Calculated properties

According to HSEsol+SOC, CaCu₂Sn₂ (C2/m) (in the unit cell of SrCu₂Sn₂) has a DOS within ~0.2 eV of EF of 0.291 states/eV per atom. At the rev-vdW-DF2 level, L12 TaCo₃ shows a DOS within ~0.2 eV of EF of 0.916 states/eV per atom and a ⟨vF⟩ of 2.609 10⁵ m/s. At the HSE06 hybrid DFT level, K₆Hg₃O (C2/m) (at 3 GPa) (remark: doubtful: it relaxed to a cell whose proportions differ from the given one's by over 8%) shows a DOS within ~0.2 eV of EF of 0.418 states/eV per atom. According to HSE06 hybrid DFT, V₂CSi (Pmn2₁) (in the unit cell of Mo₂CSi) has a DOS within ~0.2 eV of EF of 0.363 states/eV per atom. According to mBEEF, Sn3Ge2Pb (I-4m2) has a DOS within ~0.2 eV of EF of 0.095 states/eV per atom. According to r2SCAN meta-GGA, Ir₄GeSi (P4/mmm) has a DOS within ~0.2 eV of EF of 0.814 states/eV per atom. At the HSE06 hybrid DFT level, LaYPd₂ (Fm3̄m) shows a DOS within ~0.2 eV of EF of 0.562 states/eV per atom and a ⟨vF⟩ of 6.398 10⁵ m/s. At the DFT-LDA level, LaZn2Ge2 (P-3m1) shows a DOS within ~0.2 eV of EF of 0.495 states/eV per atom. According to HISS, gray arsenic (-3% [112̄0] uniaxial strain) has a DOS within ~0.2 eV of EF of 0.065 states/eV per atom. At the HSE06 hybrid DFT level, Ag₄SrAs₂ (R3̄m) shows a DOS within ~0.2 eV of EF of 0.045 states/eV per atom. At the r2SCAN+rVV10 level, NiIr₅ (P6̄m2) shows a DOS within ~0.2 eV of EF of 1.203 states/eV per atom, a Drude ħω_p (rms average over x, y and z) of 7.003 eV, a free-carrier plasma energy in the ab plane of 7.353 eV, an intraband plasma frequency ωp (E ∥ c) of 6.244 eV, a direction-averaged ρλ of 5.538 10⁻¹⁶ Ω m² and a ρλ perpendicular to the c-axis of 5.146 10⁻¹⁶ Ω m². At the r2SCAN+SOC level, ZnSnSe (P3m1) shows a DOS within ~0.2 eV of EF of 0.332 states/eV per atom and a ⟨vF⟩ of 8.251 10⁵ m/s. According to HSE06 hybrid DFT, ZrIn₆ (Fm3̄m) has a DOS within ~0.2 eV of EF of 0.442 states/eV per atom. At the r2SCAN meta-GGA level, YScIn6 (P4/mmm) shows a DOS within ~0.2 eV of EF of 0.516 states/eV per atom. At the vdW-DF-cx level, Ta₄WN₅ (P6̄m2) shows a DOS within ~0.2 eV of EF of 0.245 states/eV per atom. According to DFT-LDA, B2 VRu (-1% (111) biaxial strain) has a DOS within ~0.2 eV of EF of 1.620 states/eV per atom and a ⟨vF⟩ of 3.017 10⁵ m/s. According to optPBE-vdW, MnAl (Pm-3m) (+1.6% biaxial strain in the (110) plane, other dimensions held) has a DOS within ~0.2 eV of EF of 1.107 states/eV per atom, a ⟨vF⟩ of 2.439 10⁵ m/s, a degree of spin polarisation around EF of -79.72 %, a largest single-site spin moment (m_max) of 1.882 μB, an E_strain of 6.613 meV/atom and a direction-averaged in-plane stress σip (positive for tension) of 4.928 GPa. In experiments on unstrained MnAl (τ, P4/mmm), the ordered moment is 1.94 μB (for Mn). According to rMS-RPBEl, CaYB₂O₆ (R3̄) (in the unit cell of BaYB₂O₆) (remark: doubtful: the average over energy may be far from the value at the Fermi level itself, and can even change the other way) has a DOS within ~0.2 eV of EF of 0.831 states/eV per atom. At the r2SCAN+SOC level, famatinite (Cu₃SbS₄) shows a DOS within ~0.2 eV of EF of 0.150 states/eV per atom. At the GGA-PBEsol level, Hf₃Zn₂Ga (P3̄m1) shows a DOS within ~0.2 eV of EF of 0.669 states/eV per atom, a second-order elastic constant C11 of 200.1 GPa, a second-order elastic constant C12 of 107.3 GPa, a second-order elastic constant C13 of 73.01 GPa, a second-order elastic constant C33 of 231.4 GPa and a second-order elastic constant C44 of 19.87 GPa. According to r2SCAN meta-GGA, In2Al3N4Sb (R3m) has a DOS within ~0.2 eV of EF of 0.115 states/eV per atom. At the revTPSS level, W₃NbC₄ (Cmm2) shows a DOS within ~0.2 eV of EF of 0.361 states/eV per atom. At the r2SCAN+rVV10 level, chi-WCo₃ (+3% (101̄0) biaxial strain, out-of-plane dimension fixed) shows a DOS within ~0.2 eV of EF of 0.512 states/eV per atom, a degree of spin polarisation around EF of 7.09 % and a largest single-site spin moment (m_max) of 0.970 μB. According to GGA-PBEsol, YZn₂Ga₂ (I4/mmm) (at 3 GPa) has a DOS within ~0.2 eV of EF of 0.237 states/eV per atom. According to r2SCAN meta-GGA, SrRu2GeP (I4mm) has a DOS within ~0.2 eV of EF of 0.442 states/eV per atom, a Drude ħω_p (rms average over x, y and z) of 3.950 eV, a free-carrier plasma energy in the ab plane of 3.615 eV, an intraband plasma frequency ωp (E ∥ c) of 4.545 eV, a direction-averaged ρλ of 16.59 10⁻¹⁶ Ω m² and a ρλ perpendicular to the c-axis of 19.28 10⁻¹⁶ Ω m². At the HSE06 hybrid DFT level, TiW₃ (P4/mmm) shows a DOS within ~0.2 eV of EF of 0.589 states/eV per atom and a ⟨vF⟩ of 6.595 10⁵ m/s. According to DFT-LDA, AuIn₂ (Fm3̄m) has a DOS within ~0.2 eV of EF of 0.335 states/eV per atom and a ⟨vF⟩ of 11.70 10⁵ m/s. At the GGA-PBEsol level, Ru₃Al₅ (P2/m) shows a DOS within ~0.2 eV of EF of 0.472 states/eV per atom, an arithmetic mean of the Voigt and Reuss shear moduli of 57.73 GPa, an E_VRH of 149.8 GPa, a Poisson's ratio (Hill) of 0.297, an aggregate compressional wave velocity VP of 5.771 km s⁻¹ and a vt (polycrystal) of 3.098 km s⁻¹. According to DFT-LDA, LuTaN₂ (P6₃/mmc) has a DOS within ~0.2 eV of EF of 0.020 states/eV per atom. According to WC, V₂MoMn (F4̄3m) has a DOS within ~0.2 eV of EF of 0.564 states/eV per atom and a ⟨vF⟩ of 4.812 10⁵ m/s. According to r2SCAN meta-GGA, BaScPt2Zn (I-4m2) has a DOS within ~0.2 eV of EF of 0.588 states/eV per atom, a Drude ħω_p (rms average over x, y and z) of 3.372 eV, a free-carrier plasma energy in the ab plane of 3.151 eV, an intraband plasma frequency ωp (E ∥ c) of 3.775 eV, a direction-averaged ρλ of 19.89 10⁻¹⁶ Ω m² and a ρλ perpendicular to the c-axis of 22.05 10⁻¹⁶ Ω m². According to HSE06 hybrid DFT, ScCoFeGe₂ (I4̄m2) (-1.5% (001) biaxial strain) has a DOS within ~0.2 eV of EF of 0.330 states/eV per atom, an E_strain of 5.896 meV/atom and a direction-averaged in-plane stress σip (positive for tension) of -4.279 GPa.